Relaxed structures from a DFT study of the Si vacancy on Si-terminated MnP-type PdSi(001)

They can include metastable forms and reference structures, such as a clean host or a free molecule. Learned potentials proposed many of the starting structures, and made any amorphous part.

A slab (Pd72Si83), relaxed in r2SCAN with the first 72 atoms held:
155
Lattice="10.3501 -11.1664 0 10.3501 11.1664 0 0 0 24" pbc="T T F"
Si 7.763 -6.566 6.5
Si 11.213 -6.566 6.5
Si 4.313 -0.982 6.5
Si 7.763 -0.982 6.5
Si 11.213 -0.982 6.5
Si 14.663 -0.982 6.5
Si 18.113 -0.982 6.5
Si 4.313 4.601 6.5
Si 7.763 4.601 6.5
Si 11.213 4.601 6.5
Si 14.663 4.601 6.5
Si 11.213 10.184 6.5
Pd 9.488 -8.358 7.228
Pd 12.938 -8.358 7.228
Pd 2.587 -2.775 7.228
Pd 6.038 -2.775 7.228
Pd 9.488 -2.775 7.228
Pd 12.938 -2.775 7.228
Pd 16.388 -2.775 7.228
Pd 6.038 2.808 7.228
Pd 9.488 2.808 7.228
Pd 12.938 2.808 7.228
Pd 16.388 2.808 7.228
Pd 9.488 8.391 7.228
Pd 6.038 -5.567 7.951
Pd 9.488 -5.567 7.951
Pd 12.938 -5.567 7.951
Pd 2.587 0.016 7.951
Pd 6.038 0.016 7.951
Pd 9.488 0.016 7.951
Pd 12.938 0.017 7.951
Pd 16.388 0.017 7.951
Pd 19.838 0.017 7.951
Pd 6.038 5.6 7.951
Pd 9.488 5.6 7.951
Pd 12.938 5.6 7.951
Si 11.213 -9.357 8.679
Si 4.313 -3.774 8.679
Si 7.763 -3.774 8.679
Si 11.213 -3.774 8.679
Si 14.663 -3.774 8.679
Si 4.313 1.809 8.679
Si 7.763 1.809 8.679
Si 11.213 1.809 8.679
Si 14.663 1.809 8.679
Si 18.113 1.809 8.679
Si 7.763 7.393 8.679
Si 11.213 7.393 8.679
Si 9.488 -7.393 9.565
Si 12.938 -7.393 9.565
Si 2.587 -1.809 9.565
Si 6.038 -1.809 9.565
Si 9.488 -1.809 9.565
Si 12.938 -1.809 9.565
Si 16.388 -1.809 9.565
Si 6.038 3.774 9.565
Si 9.488 3.774 9.565
Si 12.938 3.774 9.565
Si 16.388 3.774 9.565
Si 9.488 9.357 9.565
Pd 7.763 -5.6 10.294
Pd 11.213 -5.6 10.294
Pd 14.663 -5.6 10.294
Pd 0.863 -0.016 10.294
Pd 4.313 -0.017 10.294
Pd 7.763 -0.016 10.294
Pd 11.213 -0.017 10.294
Pd 14.663 -0.017 10.294
Pd 18.113 -0.017 10.294
Pd 7.763 5.567 10.294
Pd 11.213 5.567 10.294
Pd 14.663 5.567 10.294
Pd 7.749 -2.82 10.947
Pd 11.218 -2.811 10.94
Pd 7.776 2.777 10.929
Pd 14.642 2.766 10.947
Pd 7.764 8.346 10.932
Pd 7.792 -8.381 11.012
Pd 11.196 -8.408 10.985
Pd 4.312 -2.815 10.987
Pd 14.659 -2.812 10.957
Pd 4.306 2.796 11.016
Pd 11.203 2.785 10.984
Pd 11.239 8.373 10.953
Si 6.054 0.973 11.732
Si 9.479 -10.197 11.822
Si 6.068 -4.679 11.81
Si 9.461 -4.637 11.763
Si 12.953 -4.619 11.759
Si 9.481 0.92 11.781
Si 12.952 0.935 11.786
Si 16.381 0.937 11.776
Si 2.589 0.993 11.774
Si 6.011 6.486 11.777
Si 9.502 6.552 11.76
Si 12.916 6.572 11.791
Si 11.262 -6.571 12.575
Si 18.124 -1.052 12.641
Si 4.383 -1.016 12.641
Si 7.721 -1 12.645
Si 7.753 4.646 12.645
Si 11.185 -1.017 12.696
Si 14.705 -1.04 12.713
Si 0.897 -0.922 12.719
Si 11.19 4.595 12.707
Si 14.623 4.592 12.653
Si 7.809 -6.627 12.824
Si 4.282 4.55 12.808
Pd 9.521 8.478 13.149
Pd 16.419 -2.796 13.188
Pd 9.465 -2.716 13.166
Pd 12.915 -2.709 13.204
Pd 6.22 2.832 13.213
Pd 9.404 2.81 13.22
Pd 12.962 2.823 13.246
Pd 16.27 2.829 13.196
Pd 12.896 -8.33 13.345
Pd 6.09 -2.786 13.254
Pd 2.553 -2.689 13.271
Pd 9.517 -8.36 13.396
Pd 9.759 -5.525 14.108
Pd 12.803 -5.461 14.124
Pd 16.531 -0.098 14.121
Pd 2.788 0.117 14.139
Pd 6.006 0.064 14.093
Pd 9.388 5.597 14.096
Pd 5.98 -5.651 14.209
Pd 9.353 -0.042 14.174
Pd 12.986 -0.028 14.187
Pd 19.77 -0.011 14.183
Pd 6.02 5.571 14.173
Pd 12.915 5.63 14.179
Si 11.166 1.611 14.636
Si 4.305 -3.825 14.68
Si 18.012 1.779 14.742
Si 4.407 1.9 14.735
Si 11.236 -9.687 14.94
Si 11.07 -3.571 14.94
Si 14.73 -3.76 14.973
Si 7.99 7.453 14.955
Si 11.255 -7.31 15.075
Si 7.954 1.919 15.116
Si 14.186 1.951 15.259
Si 7.026 -3.728 15.455
Si 9.042 -2.392 15.501
Si 11.979 7.589 15.522
Si 9.907 8.854 15.478
Si 12.952 -2.244 15.59
Si 16.539 -2.235 15.553
Si 16.305 3.25 15.583
Si 6.021 3.416 15.601
Si 9.853 3.571 15.574
Si 12.367 3.594 15.607
Si 5.572 -1.864 15.661
Si 3.155 -1.805 15.676

A slab (Pd72Si83), relaxed in r2SCAN with the first 72 atoms held:
155
Lattice="10.3501 -11.1664 0 10.3501 11.1664 0 0 0 24" pbc="T T F"
Si 7.763 -6.566 6.5
Si 11.213 -6.566 6.5
Si 4.313 -0.982 6.5
Si 7.763 -0.982 6.5
Si 11.213 -0.982 6.5
Si 14.663 -0.982 6.5
Si 18.113 -0.982 6.5
Si 4.313 4.601 6.5
Si 7.763 4.601 6.5
Si 11.213 4.601 6.5
Si 14.663 4.601 6.5
Si 11.213 10.184 6.5
Pd 9.488 -8.358 7.228
Pd 12.938 -8.358 7.228
Pd 2.587 -2.775 7.228
Pd 6.038 -2.775 7.228
Pd 9.488 -2.775 7.228
Pd 12.938 -2.775 7.228
Pd 16.388 -2.775 7.228
Pd 6.038 2.808 7.228
Pd 9.488 2.808 7.228
Pd 12.938 2.808 7.228
Pd 16.388 2.808 7.228
Pd 9.488 8.391 7.228
Pd 6.038 -5.567 7.951
Pd 9.488 -5.567 7.951
Pd 12.938 -5.567 7.951
Pd 2.587 0.016 7.951
Pd 6.038 0.016 7.951
Pd 9.488 0.016 7.951
Pd 12.938 0.017 7.951
Pd 16.388 0.017 7.951
Pd 19.838 0.017 7.951
Pd 6.038 5.6 7.951
Pd 9.488 5.6 7.951
Pd 12.938 5.6 7.951
Si 11.213 -9.357 8.679
Si 4.313 -3.774 8.679
Si 7.763 -3.774 8.679
Si 11.213 -3.774 8.679
Si 14.663 -3.774 8.679
Si 4.313 1.809 8.679
Si 7.763 1.809 8.679
Si 11.213 1.809 8.679
Si 14.663 1.809 8.679
Si 18.113 1.809 8.679
Si 7.763 7.393 8.679
Si 11.213 7.393 8.679
Si 9.488 -7.393 9.565
Si 12.938 -7.393 9.565
Si 2.587 -1.809 9.565
Si 6.038 -1.809 9.565
Si 9.488 -1.809 9.565
Si 12.938 -1.809 9.565
Si 16.388 -1.809 9.565
Si 6.038 3.774 9.565
Si 9.488 3.774 9.565
Si 12.938 3.774 9.565
Si 16.388 3.774 9.565
Si 9.488 9.357 9.565
Pd 7.763 -5.6 10.294
Pd 11.213 -5.6 10.294
Pd 14.663 -5.6 10.294
Pd 0.863 -0.016 10.294
Pd 4.313 -0.017 10.294
Pd 7.763 -0.016 10.294
Pd 11.213 -0.017 10.294
Pd 14.663 -0.017 10.294
Pd 18.113 -0.017 10.294
Pd 7.763 5.567 10.294
Pd 11.213 5.567 10.294
Pd 14.663 5.567 10.294
Pd 14.622 2.778 10.927
Pd 11.21 8.372 10.945
Pd 11.247 -8.452 11.005
Pd 7.77 -8.382 11.019
Pd 4.374 -2.825 10.997
Pd 7.761 -2.844 10.989
Pd 14.67 -2.847 10.989
Pd 18.055 -2.822 10.999
Pd 4.268 2.777 10.976
Pd 7.789 2.781 10.967
Pd 11.231 2.783 10.955
Pd 11.205 -2.801 11.063
Si 6.041 0.992 11.72
Si 16.372 0.996 11.709
Si 9.489 6.56 11.749
Si 12.936 6.58 11.728
Si 6.077 -4.669 11.823
Si 16.379 -4.655 11.823
Si 9.507 -4.588 11.816
Si 12.907 -4.554 11.781
Si 2.616 0.936 11.804
Si 12.913 0.933 11.774
Si 9.509 0.958 11.782
Si 19.813 0.954 11.783
Si 11.239 -6.616 12.525
Si 7.759 -0.976 12.581
Si 14.646 -0.995 12.572
Si 14.58 4.647 12.638
Si 4.41 -1.075 12.663
Si 17.99 -1.049 12.659
Si 4.343 4.574 12.723
Si 7.868 4.571 12.68
Si 11.242 4.65 12.655
Si 11.22 10.208 12.745
Si 7.759 -6.684 12.801
Si 11.22 -1.014 12.793
Pd 2.564 -2.695 13.178
Pd 16.162 2.845 13.204
Pd 6.037 2.884 13.168
Pd 9.589 2.872 13.242
Pd 12.937 2.864 13.216
Pd 9.5 8.473 13.172
Pd 9.563 -8.461 13.411
Pd 6.138 -2.841 13.397
Pd 16.302 -2.83 13.403
Pd 9.404 -2.693 13.375
Pd 13.013 -2.688 13.374
Pd 2.651 2.748 13.391
Pd 9.603 -5.674 14.009
Pd 12.873 -5.628 13.977
Pd 6.013 0.044 14.002
Pd 16.338 0.066 14.002
Pd 9.565 5.729 14.145
Pd 12.947 5.74 14.127
Pd 5.959 -5.66 14.151
Pd 2.849 -0.016 14.186
Pd 19.588 -0.031 14.18
Pd 9.354 0.134 14.181
Pd 13.107 0.153 14.183
Pd 6.21 5.513 14.155
Si 17.978 1.825 14.677
Si 11.133 -9.891 14.772
Si 14.469 -4.142 14.832
Si 11.223 1.654 14.791
Si 8.013 -4.169 14.866
Si 4.314 -3.741 14.891
Si 4.553 1.805 14.913
Si 7.794 7.424 14.905
Si 11.243 -7.231 15.042
Si 11.188 7.619 15.012
Si 7.823 -1.576 15.051
Si 14.587 -1.582 15.084
Si 14.396 2.099 15.134
Si 8.472 2.115 15.36
Si 6.34 3.313 15.545
Si 2.701 -2.146 15.584
Si 16.439 3.373 15.619
Si 10.157 3.78 15.633
Si 12.592 3.752 15.568
Si 9.376 9.082 15.567
Si 2.444 2.331 16.018
Si 6.349 -3.114 16.088
Si 16.103 -3.087 16.093

A slab (Pd72Si83), relaxed in r2SCAN with the first 72 atoms held:
155
Lattice="10.3501 -11.1664 0 10.3501 11.1664 0 0 0 24" pbc="T T F"
Si 7.763 -6.566 6.5
Si 11.213 -6.566 6.5
Si 4.313 -0.982 6.5
Si 7.763 -0.982 6.5
Si 11.213 -0.982 6.5
Si 14.663 -0.982 6.5
Si 18.113 -0.982 6.5
Si 4.313 4.601 6.5
Si 7.763 4.601 6.5
Si 11.213 4.601 6.5
Si 14.663 4.601 6.5
Si 11.213 10.184 6.5
Pd 9.488 -8.358 7.228
Pd 12.938 -8.358 7.228
Pd 2.587 -2.775 7.228
Pd 6.038 -2.775 7.228
Pd 9.488 -2.775 7.228
Pd 12.938 -2.775 7.228
Pd 16.388 -2.775 7.228
Pd 6.038 2.808 7.228
Pd 9.488 2.808 7.228
Pd 12.938 2.808 7.228
Pd 16.388 2.808 7.228
Pd 9.488 8.391 7.228
Pd 6.038 -5.567 7.951
Pd 9.488 -5.567 7.951
Pd 12.938 -5.567 7.951
Pd 2.587 0.016 7.951
Pd 6.038 0.016 7.951
Pd 9.488 0.016 7.951
Pd 12.938 0.017 7.951
Pd 16.388 0.017 7.951
Pd 19.838 0.017 7.951
Pd 6.038 5.6 7.951
Pd 9.488 5.6 7.951
Pd 12.938 5.6 7.951
Si 11.213 -9.357 8.679
Si 4.313 -3.774 8.679
Si 7.763 -3.774 8.679
Si 11.213 -3.774 8.679
Si 14.663 -3.774 8.679
Si 4.313 1.809 8.679
Si 7.763 1.809 8.679
Si 11.213 1.809 8.679
Si 14.663 1.809 8.679
Si 18.113 1.809 8.679
Si 7.763 7.393 8.679
Si 11.213 7.393 8.679
Si 9.488 -7.393 9.565
Si 12.938 -7.393 9.565
Si 2.587 -1.809 9.565
Si 6.038 -1.809 9.565
Si 9.488 -1.809 9.565
Si 12.938 -1.809 9.565
Si 16.388 -1.809 9.565
Si 6.038 3.774 9.565
Si 9.488 3.774 9.565
Si 12.938 3.774 9.565
Si 16.388 3.774 9.565
Si 9.488 9.357 9.565
Pd 7.763 -5.6 10.294
Pd 11.213 -5.6 10.294
Pd 14.663 -5.6 10.294
Pd 0.863 -0.016 10.294
Pd 4.313 -0.017 10.294
Pd 7.763 -0.016 10.294
Pd 11.213 -0.017 10.294
Pd 14.663 -0.017 10.294
Pd 18.113 -0.017 10.294
Pd 7.763 5.567 10.294
Pd 11.213 5.567 10.294
Pd 14.663 5.567 10.294
Pd 11.206 2.774 10.916
Pd 18.084 2.78 10.931
Pd 11.237 8.333 10.925
Pd 11.245 -8.416 10.998
Pd 4.315 -2.795 10.966
Pd 7.77 -2.816 10.978
Pd 11.275 -2.803 11.012
Pd 14.608 -2.804 10.998
Pd 18.067 -2.806 10.987
Pd 4.309 2.753 11.001
Pd 7.728 2.775 11.009
Pd 14.7 2.786 10.995
Si 16.392 -4.578 11.737
Si 19.807 0.896 11.749
Si 9.493 0.961 11.738
Si 12.938 0.951 11.732
Si 9.485 6.498 11.735
Si 9.481 -4.657 11.78
Si 12.926 -4.616 11.808
Si 6.035 -4.544 11.759
Si 2.585 0.943 11.814
Si 6.037 1.006 11.776
Si 16.414 1.003 11.756
Si 12.968 6.514 11.768
Si 7.823 -1.042 12.643
Si 4.289 4.624 12.616
Si 11.162 10.131 12.575
Si 11.204 -6.708 12.67
Si 7.719 -6.495 12.717
Si 11.219 -0.973 12.716
Si 14.647 -0.951 12.724
Si 7.824 4.535 12.675
Si 11.232 4.66 12.665
Si 18.045 -1.112 12.774
Si 4.318 -0.986 12.792
Si 14.698 4.437 12.801
Pd 9.359 -8.375 13.145
Pd 2.562 -2.75 13.197
Pd 9.531 -2.756 13.234
Pd 12.807 2.839 13.158
Pd 9.61 2.868 13.179
Pd 9.568 8.355 13.16
Pd 16.219 -2.776 13.348
Pd 6.028 -2.657 13.284
Pd 16.577 2.83 13.36
Pd 5.929 2.871 13.399
Pd 13.068 -2.775 13.46
Pd 2.704 2.714 13.456
Pd 5.916 -5.416 13.999
Pd 6.291 0.129 14.049
Pd 16.363 0.147 14.024
Pd 12.779 -5.604 14.102
Pd 19.841 -0.106 14.142
Pd 9.39 0.128 14.109
Pd 12.926 0.152 14.132
Pd 6.195 5.645 14.059
Pd 9.575 -5.667 14.18
Pd 2.309 -0.092 14.21
Pd 9.471 5.622 14.167
Pd 13.028 5.623 14.163
Si 4.19 1.189 14.741
Si 14.684 1.943 14.669
Si 7.762 7.455 14.676
Si 11.068 -9.388 14.76
Si 14.798 -4.12 14.83
Si 11.111 -3.853 14.847
Si 18.273 1.706 14.875
Si 7.847 1.93 14.92
Si 4.25 -3.765 14.985
Si 11.287 2.004 15.026
Si 11.14 7.455 14.969
Si 4.355 4.169 15.111
Si 8.535 -3.765 15.36
Si 13.174 3.54 15.534
Si 9.52 -7.786 15.6
Si 2.563 -2.181 15.591
Si 9.822 -1.783 15.622
Si 9.469 3.541 15.559
Si 9.293 9.008 15.563
Si 6.348 -2.995 15.664
Si 12.223 -1.606 15.657
Si 5.731 2.301 16.023
Si 13.057 -3.732 16.263

A slab (Pd72Si83), relaxed in r2SCAN with the first 72 atoms held:
155
Lattice="10.3501 -11.1664 0 10.3501 11.1664 0 0 0 24" pbc="T T F"
Si 7.763 -6.566 6.5
Si 11.213 -6.566 6.5
Si 4.313 -0.982 6.5
Si 7.763 -0.982 6.5
Si 11.213 -0.982 6.5
Si 14.663 -0.982 6.5
Si 18.113 -0.982 6.5
Si 4.313 4.601 6.5
Si 7.763 4.601 6.5
Si 11.213 4.601 6.5
Si 14.663 4.601 6.5
Si 11.213 10.184 6.5
Pd 9.488 -8.358 7.228
Pd 12.938 -8.358 7.228
Pd 2.587 -2.775 7.228
Pd 6.038 -2.775 7.228
Pd 9.488 -2.775 7.228
Pd 12.938 -2.775 7.228
Pd 16.388 -2.775 7.228
Pd 6.038 2.808 7.228
Pd 9.488 2.808 7.228
Pd 12.938 2.808 7.228
Pd 16.388 2.808 7.228
Pd 9.488 8.391 7.228
Pd 6.038 -5.567 7.951
Pd 9.488 -5.567 7.951
Pd 12.938 -5.567 7.951
Pd 2.587 0.016 7.951
Pd 6.038 0.016 7.951
Pd 9.488 0.016 7.951
Pd 12.938 0.017 7.951
Pd 16.388 0.017 7.951
Pd 19.838 0.017 7.951
Pd 6.038 5.6 7.951
Pd 9.488 5.6 7.951
Pd 12.938 5.6 7.951
Si 11.213 -9.357 8.679
Si 4.313 -3.774 8.679
Si 7.763 -3.774 8.679
Si 11.213 -3.774 8.679
Si 14.663 -3.774 8.679
Si 4.313 1.809 8.679
Si 7.763 1.809 8.679
Si 11.213 1.809 8.679
Si 14.663 1.809 8.679
Si 18.113 1.809 8.679
Si 7.763 7.393 8.679
Si 11.213 7.393 8.679
Si 9.488 -7.393 9.565
Si 12.938 -7.393 9.565
Si 2.587 -1.809 9.565
Si 6.038 -1.809 9.565
Si 9.488 -1.809 9.565
Si 12.938 -1.809 9.565
Si 16.388 -1.809 9.565
Si 6.038 3.774 9.565
Si 9.488 3.774 9.565
Si 12.938 3.774 9.565
Si 16.388 3.774 9.565
Si 9.488 9.357 9.565
Pd 7.763 -5.6 10.294
Pd 11.213 -5.6 10.294
Pd 14.663 -5.6 10.294
Pd 0.863 -0.016 10.294
Pd 4.313 -0.017 10.294
Pd 7.763 -0.016 10.294
Pd 11.213 -0.017 10.294
Pd 14.663 -0.017 10.294
Pd 18.113 -0.017 10.294
Pd 7.763 5.567 10.294
Pd 11.213 5.567 10.294
Pd 14.663 5.567 10.294
Pd 7.766 -2.825 10.941
Pd 11.244 -2.811 10.946
Pd 14.669 2.786 10.933
Pd 11.25 -8.381 10.985
Pd 4.308 -2.803 10.968
Pd 14.712 -2.805 11.007
Pd 18.082 -2.803 10.977
Pd 4.301 2.756 11.027
Pd 7.736 2.762 10.967
Pd 11.198 2.773 10.976
Pd 18.101 2.785 10.959
Pd 11.18 8.36 10.972
Si 9.485 -10.176 11.72
Si 12.948 0.96 11.724
Si 9.502 -4.663 11.777
Si 6.031 -4.618 11.76
Si 12.926 -4.585 11.757
Si 16.387 -4.621 11.824
Si 2.566 0.931 11.813
Si 6.052 0.921 11.789
Si 9.491 0.934 11.778
Si 16.391 0.963 11.755
Si 9.487 6.544 11.766
Si 12.929 6.538 11.765
Si 7.869 -1.043 12.635
Si 11.266 -0.963 12.641
Si 7.677 4.598 12.629
Si 7.696 -6.594 12.682
Si 11.238 -6.565 12.745
Si 14.753 -0.997 12.709
Si 18.115 -0.964 12.695
Si 4.25 4.48 12.714
Si 11.229 4.525 12.658
Si 14.636 4.67 12.695
Si 11.071 10.121 12.698
Si 4.296 -1.024 12.768
Pd 9.508 -8.255 13.168
Pd 2.565 -2.745 13.218
Pd 6.072 -2.741 13.212
Pd 9.549 -2.731 13.153
Pd 12.927 -2.66 13.238
Pd 13.026 2.844 13.171
Pd 16.301 2.882 13.194
Pd 6.086 2.738 13.339
Pd 9.426 2.764 13.284
Pd 9.394 8.382 13.276
Pd 16.515 -2.745 13.368
Pd 2.556 2.732 13.405
Pd 12.988 -5.465 14.036
Pd 19.783 0.189 14.018
Pd 9.316 -5.591 14.131
Pd 12.983 0.134 14.106
Pd 9.513 5.498 14.064
Pd 6.002 -5.499 14.166
Pd 2.378 -0.092 14.204
Pd 6.245 -0.118 14.191
Pd 9.627 -0.049 14.213
Pd 16.429 0.141 14.153
Pd 5.865 5.549 14.155
Pd 12.792 5.612 14.169
Si 4.424 1.376 14.573
Si 14.61 -3.764 14.712
Si 11.209 1.823 14.718
Si 7.974 -3.69 14.938
Si 7.858 1.601 14.912
Si 18.04 1.952 14.898
Si 11.1 7.359 14.917
Si 11.058 -9.334 14.982
Si 4.307 -3.699 14.998
Si 14.55 1.958 15.014
Si 7.775 3.986 15.055
Si 8.746 7.401 15.342
Si 12.003 -3.631 15.507
Si 9.956 -2.326 15.461
Si 16.293 3.559 15.542
Si 9.432 -7.676 15.561
Si 2.437 -2.259 15.613
Si 6.148 -2.273 15.599
Si 13.434 -1.754 15.645
Si 12.655 3.508 15.552
Si 15.837 -1.729 15.676
Si 16.819 -3.846 15.874
Si 2.786 1.986 15.999

A slab (Pd72Si83), relaxed in r2SCAN with the first 72 atoms held:
155
Lattice="10.3501 -11.1664 0 10.3501 11.1664 0 0 0 24" pbc="T T F"
Si 7.763 -6.566 6.5
Si 11.213 -6.566 6.5
Si 4.313 -0.982 6.5
Si 7.763 -0.982 6.5
Si 11.213 -0.982 6.5
Si 14.663 -0.982 6.5
Si 18.113 -0.982 6.5
Si 4.313 4.601 6.5
Si 7.763 4.601 6.5
Si 11.213 4.601 6.5
Si 14.663 4.601 6.5
Si 11.213 10.184 6.5
Pd 9.488 -8.358 7.228
Pd 12.938 -8.358 7.228
Pd 2.587 -2.775 7.228
Pd 6.038 -2.775 7.228
Pd 9.488 -2.775 7.228
Pd 12.938 -2.775 7.228
Pd 16.388 -2.775 7.228
Pd 6.038 2.808 7.228
Pd 9.488 2.808 7.228
Pd 12.938 2.808 7.228
Pd 16.388 2.808 7.228
Pd 9.488 8.391 7.228
Pd 6.038 -5.567 7.951
Pd 9.488 -5.567 7.951
Pd 12.938 -5.567 7.951
Pd 2.587 0.016 7.951
Pd 6.038 0.016 7.951
Pd 9.488 0.016 7.951
Pd 12.938 0.017 7.951
Pd 16.388 0.017 7.951
Pd 19.838 0.017 7.951
Pd 6.038 5.6 7.951
Pd 9.488 5.6 7.951
Pd 12.938 5.6 7.951
Si 11.213 -9.357 8.679
Si 4.313 -3.774 8.679
Si 7.763 -3.774 8.679
Si 11.213 -3.774 8.679
Si 14.663 -3.774 8.679
Si 4.313 1.809 8.679
Si 7.763 1.809 8.679
Si 11.213 1.809 8.679
Si 14.663 1.809 8.679
Si 18.113 1.809 8.679
Si 7.763 7.393 8.679
Si 11.213 7.393 8.679
Si 9.488 -7.393 9.565
Si 12.938 -7.393 9.565
Si 2.587 -1.809 9.565
Si 6.038 -1.809 9.565
Si 9.488 -1.809 9.565
Si 12.938 -1.809 9.565
Si 16.388 -1.809 9.565
Si 6.038 3.774 9.565
Si 9.488 3.774 9.565
Si 12.938 3.774 9.565
Si 16.388 3.774 9.565
Si 9.488 9.357 9.565
Pd 7.763 -5.6 10.294
Pd 11.213 -5.6 10.294
Pd 14.663 -5.6 10.294
Pd 0.863 -0.016 10.294
Pd 4.313 -0.017 10.294
Pd 7.763 -0.016 10.294
Pd 11.213 -0.017 10.294
Pd 14.663 -0.017 10.294
Pd 18.113 -0.017 10.294
Pd 7.763 5.567 10.294
Pd 11.213 5.567 10.294
Pd 14.663 5.567 10.294
Pd 4.32 -2.812 10.941
Pd 4.324 2.758 10.916
Pd 11.215 8.36 10.941
Pd 11.202 -8.374 11.025
Pd 7.778 -2.791 10.971
Pd 11.219 -2.826 10.98
Pd 14.632 -2.831 10.999
Pd 18.102 -2.792 10.955
Pd 18.072 2.734 10.987
Pd 7.798 2.787 10.988
Pd 11.218 2.783 10.954
Pd 14.682 2.782 10.969
Si 6.035 -4.62 11.741
Si 2.593 0.947 11.743
Si 12.928 0.946 11.734
Si 12.959 6.548 11.737
Si 9.489 -10.191 11.806
Si 12.892 -4.692 11.834
Si 9.503 -4.644 11.779
Si 6.056 0.915 11.794
Si 9.479 0.998 11.77
Si 16.358 0.978 11.803
Si 6.075 6.543 11.796
Si 9.469 6.552 11.772
Si 7.625 -6.636 12.546
Si 4.407 4.572 12.608
Si 11.295 4.644 12.635
Si 14.574 -1.062 12.652
Si 4.308 -1.015 12.653
Si 11.182 -1.043 12.68
Si 18.068 -0.925 12.71
Si 7.859 4.593 12.749
Si 14.717 4.648 12.718
Si 11.242 10.148 12.675
Si 7.78 -1.015 12.758
Si 11.177 -6.64 12.898
Pd 2.604 -2.733 13.181
Pd 6.027 -2.736 13.204
Pd 16.428 -2.712 13.241
Pd 2.754 2.791 13.21
Pd 5.999 2.845 13.167
Pd 12.952 2.856 13.168
Pd 9.466 8.484 13.166
Pd 9.515 -2.784 13.28
Pd 12.84 -2.83 13.346
Pd 9.595 2.91 13.266
Pd 9.428 -8.385 13.371
Pd 16.232 2.824 13.389
Pd 9.518 0.127 14.036
Pd 9.174 -5.62 14.094
Pd 6.172 -5.469 14.131
Pd 2.596 -0.006 14.14
Pd 5.907 -0.042 14.147
Pd 12.929 -0.009 14.13
Pd 9.753 5.676 14.123
Pd 13.011 5.705 14.115
Pd 13.129 -5.74 14.208
Pd 19.878 -0.023 14.179
Pd 16.169 0.087 14.159
Pd 6.126 5.519 14.207
Si 11.264 -9.397 14.707
Si 14.764 -3.877 14.672
Si 11.288 1.715 14.726
Si 7.818 -3.611 14.92
Si 18.05 1.467 14.905
Si 14.405 1.85 14.941
Si 11.118 7.56 14.922
Si 7.621 -7.343 15.035
Si 4.323 -3.692 14.995
Si 4.522 1.842 15.007
Si 10.141 -3.807 15.381
Si 7.108 7.516 15.401
Si 2.541 -2.112 15.544
Si 8.637 1.995 15.472
Si 6.515 3.239 15.459
Si 9.147 8.861 15.508
Si 12.93 -7.939 15.61
Si 6.068 -2.135 15.616
Si 12.809 3.676 15.556
Si 12.416 -3.946 15.735
Si 13.501 -1.87 15.684
Si 15.903 -1.885 15.677
Si 10.265 3.713 15.703
